Simulation summary

Task: estimate the GGA-PBEsol result for ordered Ta0.375Nb0.625N (P3m1) (+1% uniaxial strain along [0001]).
Answer: mean density of states in a window of roughly ±0.4 eV centred on EF 0.099 states/eV per atom, elastic strain energy 2.445 meV/atom and uniaxial stress (+ tensile, − compressive) 7.568 GPa

Task: estimate the GGA-PBEsol result for Sr3Ru2O7 (I4/mmm).
Answer: mean density of states in a window of roughly ±0.4 eV centred on EF 0.472 states/eV per atom, spin polarisation of the electronic states near the Fermi level -14.63 % and highest spin moment of any atom 1.166 μ_B

Q: What does vdW-DF give for TaNb5Mo6Al4 (C2) (+2.4% biaxial strain in the (001) plane) (remark: doubtful)?
A: The mean density of states in a window of roughly ±0.4 eV centred on EF is 0.879 states/eV per atom.

Q: What does GGA-PBE give for Pd3Rh3SbBi5 (Cm) (+1.2% uniaxial strain along [010])?
A: The mean density of states in a window of roughly ±0.4 eV centred on EF is 0.587 states/eV per atom, the elastic strain energy is 0.648 meV/atom and the uniaxial stress (+ tensile, − compressive) is 0.869 GPa.

Task: estimate the r²SCAN+D3(BJ) result for Ga2AlN2As (P3m1).
Answer: mean density of states in a window of roughly ±0.4 eV centred on EF 0.092 states/eV per atom

Task: estimate the GGA-PBE result for VW4Si10 (I4/mmm) (+2% biaxial strain in the (100) plane, other dimensions held).
Answer: mean density of states in a window of roughly ±0.4 eV centred on EF 0.229 states/eV per atom, elastic strain energy 16.34 meV/atom and mean in-plane stress σ∥ (positive = tensile) 9.309 GPa

Task: estimate the AM05 result for PbSi6C4Ge3 (R3m) (on the lattice of SnSi6C4Ge3).
Answer: mean density of states in a window of roughly ±0.4 eV centred on EF 0.244 states/eV per atom

Q: What does GGA-PBEsol give for Ba3Ru2O7 (I4/mmm) (-1% uniaxial strain along [001]) (remark: doubtful)?
A: The mean density of states in a window of roughly ±0.4 eV centred on EF is 0.534 states/eV per atom and the highest spin moment of any atom is 1.009 μ_B.

Q: What does r²SCAN give for Cr2WHfN4 (P3m1) (-3% biaxial strain in the (0001) plane, other dimensions held) (remark: doubtful)?
A: The mean density of states in a window of roughly ±0.4 eV centred on EF is 0.471 states/eV per atom, the elastic strain energy is 44.51 meV/atom and the mean in-plane stress σ∥ (positive = tensile) is -26.16 GPa.

Q: What does WC give for InAgO (Cmme)?
A: The mean density of states in a window of roughly ±0.4 eV centred on EF is 0.128 states/eV per atom.

Q: What does GGA-PBE give for Ta2TiC3 (C2/m)?
A: The mean density of states in a window of roughly ±0.4 eV centred on EF is 0.300 states/eV per atom.

Task: estimate the GGA-PBEsol result for Ta5As6 (P63/mcm).
Answer: mean density of states in a window of roughly ±0.4 eV centred on EF 0.467 states/eV per atom

Q: What does optB88-vdW give for Nb5P6 (P63/mcm)?
A: The mean density of states in a window of roughly ±0.4 eV centred on EF is 0.493 states/eV per atom.

Q: What does rev-vdW-DF2 give for TiMo3Te8 (P-6m2)?
A: The mean density of states in a window of roughly ±0.4 eV centred on EF is 0.295 states/eV per atom.

Task: estimate the PBE+D3(BJ) result for TaWMo2Se8 (P3m1) (+1% biaxial strain in the (0001) plane).
Answer: mean density of states in a window of roughly ±0.4 eV centred on EF 0.197 states/eV per atom, elastic strain energy 2.596 meV/atom and mean in-plane stress σ∥ (positive = tensile) 2.129 GPa

Task: estimate the GGA-PBEsol result for CsW2N6 (Fd-3m) (at 7.5 GPa).
Answer: mean density of states in a window of roughly ±0.4 eV centred on EF 0.938 states/eV per atom

Task: estimate the GGA-PBE result for HfNbTi2O8 (Pm) (+1.2% shear strain between [100] and [010]) (remark: doubtful).
Answer: mean density of states in a window of roughly ±0.4 eV centred on EF 0.333 states/eV per atom and spin polarisation of the electronic states near the Fermi level 38.25 %

Task: estimate the r²SCAN+rVV10 result for Mo3SnS4Se4 (Pmm2).
Answer: mean density of states in a window of roughly ±0.4 eV centred on EF 0.219 states/eV per atom

Task: estimate the GGA-PBE result for TaTiN2 (P-6) (-0.75% biaxial strain in the (0001) plane).
Answer: mean density of states in a window of roughly ±0.4 eV centred on EF 0.346 states/eV per atom

Q: What does GGA-PBEsol give for cobalt aluminide (P63/mmc) (no spin)?
A: The mean density of states in a window of roughly ±0.4 eV centred on EF is 0.991 states/eV per atom and the energy relative to the ferromagnetically initialized state is 8.06 meV per Co atom.

Q: What does GGA-PBEsol give for ZrTa2C3 (P-3m1)?
A: The mean density of states in a window of roughly ±0.4 eV centred on EF is 0.288 states/eV per atom.

Q: What does GGA-PBE give for Ag6MnO4 (P63mc) (remark: doubtful)?
A: The mean density of states in a window of roughly ±0.4 eV centred on EF is 0.202 states/eV per atom.

Q: What does GGA-PBE give for CoAg4 (P-1)?
A: The mean density of states in a window of roughly ±0.4 eV centred on EF is 0.728 states/eV per atom and the highest spin moment of any atom is 1.739 μ_B.

Task: estimate the GGA-PBE result for MnFePd (I4mm) (+3.6% shear strain between [001] and [100]).
Answer: mean density of states in a window of roughly ±0.4 eV centred on EF 1.152 states/eV per atom, elastic strain energy 5.319 meV/atom and shear component of the stress tensor 3.595 GPa